DFT results

wet-etch reaction in which aqueous HF₂⁻ breaks the Si-Si bond of silicon modeled as a Si(SiH₃)(OH)₂-SiH₃ cluster, +1 explicit H2O, [etchant] = 1 M, associative route / PBE0-D3(BJ)/SMD//B3LYP-D4 (remark: this method missed its lab check; the change with temperature is unreliable; with so few waters the barrier may be far off) / log₁₀(k_TST/s⁻¹) per bond (80 °C, [etchant] = 1 M): 2.8
H₃PO₄-assisted hydrolysis of the Si–N bond in the silicon nitride cluster model SiF₃-NHSi(NH₂)₃ in aqueous solution, 3 extra explicit H2O, [etchant] = 1 M, associative pathway / LC-ωPBE-D3(BJ)/SMD//B3LYP-D4 (remark: this method missed its lab check; the change with temperature is unreliable; ωB97M-V's Si-N barriers are far below those from measured etch rates) / log₁₀(k_TST/s⁻¹) per bond (80 °C, [etchant] = 1 M): 9.0 / log₁₀(k_TST/s⁻¹) per bond (160 °C, [etchant] = 1 M): 9.0
ZrF₃-OSi(OH)₃ + HF₂⁻ reaction in water (Zr–O bond breaking, Zr silicate cluster model), microsolvated by 3 extra waters, 1 mol/L etchant, metal binds the entering ligand first / LC-ωPBE-D3(BJ)/SMD//B3LYP-D4 (remark: this method missed its lab check; the change with temperature is unreliable; the metal has fewer neighbors than in many solids, so may react far more easily than its film; the metal may hold too few waters; ωB97M-V's barriers on metals are below measured ones; forms with a further bridge, which can be much lower, were left out) / log₁₀(k_TST/s⁻¹) per bond (80 °C, [etchant] = 1 M): 6.5
aqueous scission of the indium–nitrogen bond in InF₂(H₂O)-NHIn(OH)₂(H₂O) (a molecular model for InN) by HF in the presence of H₃O⁺, 3 additional explicit water molecules, 1 M preassociated etchant, incoming ligand binds to the metal first / PBE0-D3(BJ)/SMD//B3LYP-D4 (remark: this method missed its lab check; the change with temperature is unreliable; the metal has fewer neighbors than in many solids, so may react far more easily than its film; the metal may hold too few waters; ωB97M-V's barriers on metals are below measured ones; forms with a further bridge, which can be much lower, were left out) / log10 of the per-bond transition state theory rate in s⁻¹ at 80 °C with 1 M preformed etchant complex: 1.1
Ti–O bond cleavage in Ti(OH)₃-OTi(OH)₃ (a cluster model of TiO₂) by F⁻ in aqueous solution, microsolvated by 3 extra waters, 1 mol/L etchant, metal binds the entering ligand first / ωB97M-V/C-PCM//B3LYP-D4 (remark: this method missed its lab check; the change with temperature is unreliable; the metal has fewer neighbors than in many solids, so may react far more easily than its film; the metal may hold too few waters; ωB97M-V's barriers on metals are below measured ones; forms with a further bridge, which can be much lower, were left out) / log₁₀(k_TST/s⁻¹) per bond (80 °C, [etchant] = 1 M): 5.3
NH₃-assisted hydrolysis of the Si–C bond in Si(OH)₂F-CH₃ (a low-k organosilicate cluster model) in aqueous solution, 3 extra explicit H2O, [etchant] = 1 M, associative pathway / r2SCAN-D4/SMD//B3LYP-D4 (remark: this method missed its lab check; the change with temperature is unreliable) / log₁₀(k_TST/s⁻¹) per bond (80 °C, [etchant] = 1 M): -8.9
Sn–O bond cleavage in Sn(OH)-OSnOH (a cluster model of SnO) by F⁻ in aqueous solution, microsolvated by 3 extra waters, 1 mol/L etchant, metal binds the entering ligand first / PBE0-D3(BJ)/SMD//B3LYP-D4 (remark: this method missed its lab check; the change with temperature is unreliable; the metal has fewer neighbors than in many solids, so may react far more easily than its film; the metal may hold too few waters; ωB97M-V's barriers on metals are below measured ones; forms with a further bridge, which can be much lower, were left out) / log₁₀(k_TST/s⁻¹) per bond (80 °C, [etchant] = 1 M): 8.6
the aqueous oxidation of the Ge-Ge bond of Ge(GeH3)2(OH)-GeH3 (a cluster model of germanium) by peracetic acid, 3 further explicit waters, etchant at 1 mol/L, one-step oxidation / LC-ωPBE-D3(BJ)/SMD//B3LYP-D4 (remark: this method missed its lab check; the change with temperature is unreliable; ωB97M-V's barriers for Ge and SiGe are far above those from measured etch rates) / log₁₀(k_TST/s⁻¹) per bond (80 °C, [etchant] = 1 M): -9.5